First-principles data

Within crystal optics for second-harmonic generation (r2SCAN+rVV10's bands, shifted to HSE06's gap), PN₂H (space group Cc) (wavelength: 532) is found to have a birefringence at 532 nm of 0.074 and a shortest phase-matched harmonic of 301 nm.
Within crystal optics for second-harmonic generation (r2SCAN's bands, shifted to HSE06's gap), LiTeF5 (space group I4) (wavelength: 532) is found to have a birefringence at 532 nm of 0.076 and a short-wavelength limit of phase matching of 228 nm.
PON (space group P32) (wavelength: 532) was studied in crystal optics for second-harmonic generation (r2SCAN's bands, shifted to HSE06's gap), where its birefringence at 532 nm equals 0.029 and its shortest phase-matched harmonic equals 452 nm.
LiBrO₃·H₂O (space group P1) (wavelength: 532) was studied in crystal optics for second-harmonic generation (r2SCAN's bands, shifted to HSE06's gap), where its birefringence at 532 nm equals 0.113 and its shortest phase-matched harmonic equals 245 nm.